Q: What does LAK on r2SCAN geometries give for an In atom (bonded to 6 O at 2.07 to 2.50 Å) in amorphous In-Zn-O with In:Zn = 5:1 (non-defective cell, melt-quench realization 2) (remark: such values missed their lab check, which had only other elements; a learned potential made the glass; the sign means little, as η is near 1)?
A: The ¹¹⁵In nuclear quadrupole coupling constant (C_Q) is 227 MHz.

Q: What does r2SCAN+rVV10//rev-vdW-DF2 give for CO adsorbed on Si-terminated hexagonal MoSi2(10-11) (remark: the same calculation in rev-vdW-DF2 missed its lab check)?
A: The energy of adsorption (negative = exothermic) is -1.45 eV and the formation energy relative to CH4(g), H2O(g) and H2(g) is 1.62 eV.

Task: estimate the r²SCAN result for bulk InP (F-43m) in which 3.12% of the indium sites are occupied by silicon (impurity density 6.1×10²⁰ cm⁻³) (periodically arranged neutral impurities, cell dimensions from r2SCAN+rVV10 for the undoped crystal, no spin-orbit interaction) (remark: not checked against measurements).
Answer: no. of mobile electrons per dopant atom 1

Task: estimate the detailed balance with unit sticking on RPBE//rev-vdW-DF2 result for HN(CH3)2 on MnP-type RhSi(011), Si-terminated, in the b < a < c axis setting (remark: the same calculation in rev-vdW-DF2 missed its lab check on binding energies).
Answer: desorption rate constant at 200 °C, log10(k/s⁻¹) 9.4, desorption rate constant at 300 °C, log10(k/s⁻¹) 10.7 and desorption rate constant at 400 °C, log10(k/s⁻¹) 11.5

Task: estimate the LDA on r2SCAN+rVV10 geometries result for a shorted capacitor of tetragonal (P4mm) PbTiO3 (001) between SrO-ended SrRuO3(001) electrodes (17 cation planes thick, ending in TiO2, cubic perovskite SrRuO3 strained to fit the film, abrupt single-domain model, with Hf in place of all the outermost cations at its top interface, polarized away from the top interface) (remark: the same calculation in HSE06 missed its lab check; sensitive to spin; carriers spilled into the film in r2SCAN+rVV10, so barriers and fields reflect a pinned band edge, not the interface).
Answer: Schottky barrier for electrons Φ_Bn (P away from the contact) 0.72 eV, electron injection barrier at the electrode to which the polarization points -0.34 eV, E_F − E_V at the interface that the polarisation points away from 0.85 eV and p-type Schottky barrier with polarisation pointing towards the interface 1.91 eV

Task: estimate the CCSD(T)//ωB97X-D3(BJ) result for I atom loss from gaseous GaBr2I to form GaBr2 (remark: not checked against measurements).
Answer: bond dissociation energy (BDE) at 0 K 2.84 eV

Q: What does ωB97M-V//ωB97X-D3(BJ) give for the gas-phase dissociative ionization e⁻ + Ru(dmae)2 → Ru(dmae)⁺ + dmae + 2 e⁻ (dmae: 2-dimethylaminoethoxo) (remark: not checked against measurements; a ground state's spin is unsure)?
A: The E_th (thermochemical, 0 K) is 10.84 eV.

Task: estimate the HSE result for an O vacancy near the interface of SiO2 on Si3N4 (0.4 Å into the amorphous Si3N4 from interface 2, at a site bonded to 2 Si) (remark: one site in one model; this method missed its lab check).
Answer: one third of the trace of the 29Si hyperfine tensor A, atom with the most spin, charge state +1 -369.8 MHz